- S1 Se1 Zn2 (No. 156), neutral zinc vacancy (site 1 of 6), supercell size: 36 atoms, reference: pure elements: DFT (LDA) (remark: doubtful: it includes the strain energy of another functional's geometry) defect formation enthalpy ΔHf 3.23 eV
- CuAgIn2S4 (P-4m2), neutral Ag vacancy, 32-atom cell, from the pure elements: r2SCAN+D3(BJ)-ATM defect formation enthalpy ΔHf 0.68 eV
- demicheleite-(Br) (bismuth thiobromide) (No. 62), neutral antisite sulfur on the bromine sublattice, supercell size: 24 atoms, reference: pure elements: r2SCAN+D4 (remark: doubtful: it includes the strain energy of another functional's geometry) defect formation enthalpy ΔHf 2.19 eV
- Pb4SnTe5 (C2/m), neutral Sn-on-Pb antisite (site 1 of 2), 30-atom cell, from the pure elements: DFT (LDA) (remark: doubtful: it includes the strain energy of another functional's geometry) defect formation enthalpy ΔHf 0.23 eV
- In1 S3 Sc1 (No. 194), neutral indium self-interstitial, supercell size: 30 atoms, reference: pure elements: optB88-vdW (remark: doubtful: it includes the strain energy of another functional's geometry) defect formation enthalpy ΔHf 0.89 eV
- C5 Hf2 Ta3 (No. 71), neutral hafnium vacancy, supercell size: 30 atoms, reference: pure elements: PET-MAD-S 1.6 (machine-learned potential) defect formation enthalpy ΔHf 6.42 eV
- Au1 Si3 Sr1 (No. 107), neutral strontium vacancy, supercell size: 25 atoms, reference: pure elements: DFT (PBEsol) (remark: doubtful: it includes the strain energy of another functional's geometry) defect formation enthalpy ΔHf 3.29 eV
- Pb2 S2 Se1 Sn1 (No. 156), neutral tin vacancy, +1% biaxial (0001) strain, 24-atom supercell, elemental reference states: RPBE (remark: doubtful: it includes the strain energy of another functional's geometry) defect formation enthalpy ΔHf 1.29 eV
- As1 Ga3 P1 Sb1 (No. 156), neutral antisite arsenic on the gallium sublattice (next to 3 P and 1 Sb), supercell size: 24 atoms, reference: pure elements: PET-MAD-S 1.6 (machine-learned potential) defect formation enthalpy ΔHf 2.09 eV
- C1 Hf2 N1 (No. 166), neutral hafnium vacancy, supercell size: 28 atoms, reference: pure elements: MACE-MPA-0 (machine-learned potential) defect formation enthalpy ΔHf 4.90 eV
- Ge6 Si7 Sn1 (No. 8), neutral hydrogen interstitial, supercell size: 42 atoms, reference: pure elements: AM05 (remark: doubtful: it includes the strain energy of another functional's geometry) defect formation enthalpy ΔHf 1.38 eV
- SnSi4C3Ge2 (P3m1), neutral Ge vacancy (4-fold site), 30-atom cell, from the pure elements: WC (remark: doubtful: it includes the strain energy of another functional's geometry) defect formation enthalpy ΔHf 0.05 eV